Computed values

* V_O–S complex near the a-SiO2/a-InGaZnO4 interface, model 2, at a depth of 1.3 Å in amorphous InGaZnO4 from interface 2: r2SCAN (remark: one site in one model; a lower structure may be missing; includes a wider rearrangement of the stack; an unsure charge correction; its depth differs with its charge; not checked against measurements) passivation reaction energy (negative if exothermic) exchanging atoms with orthorhombic S8 (Fermi level at mid-gap of amorphous InGaZnO4) -0.17 eV, energy of the passivation reaction with H2S that releases H2 (negative = exothermic), EF at midgap of amorphous InGaZnO4 0.12 eV
* regular Si-Si bond with added S near the interface of nitrided SiO2 on Si(001), 1.2 Å from interface 1 on the Si side: HSE06 (remark: one site in one model; not checked against measurements) passivation reaction energy (negative if exothermic) exchanging atoms with orthorhombic S8 (Fermi level at mid-gap of Si) -0.36 eV, passivation reaction energy (negative if exothermic) from H2S, releasing H2 (Fermi level at mid-gap of Si) 0.07 eV
* missing O atom with S added, near the boundary of amorphous Al2O3 on amorphous InGaZnO4, at a depth of 0.2 Å in amorphous InGaZnO4 from interface 1: HISS (remark: one site in one model; a lower structure may be missing; includes a wider rearrangement of the stack; not checked against measurements) passivation reaction energy (negative if exothermic) exchanging atoms with orthorhombic S8 (Fermi level at mid-gap of amorphous InGaZnO4) -1.27 eV, energy of the passivation reaction with H2S that releases H2 (negative = exothermic), EF at midgap of amorphous InGaZnO4 -0.78 eV
* missing O atom with S added, near the boundary of amorphous HfO2 on amorphous In2O3, at a depth of 1.0 Å in amorphous HfO2 from interface 1: HSE06 (remark: one site in one model; a lower structure may be missing; not checked against measurements) passivation reaction energy (negative if exothermic) exchanging atoms with orthorhombic S8 (Fermi level at mid-gap of amorphous In2O3) -0.12 eV, energy of the passivation reaction with H2S that releases H2 (negative = exothermic), EF at midgap of amorphous In2O3 0.31 eV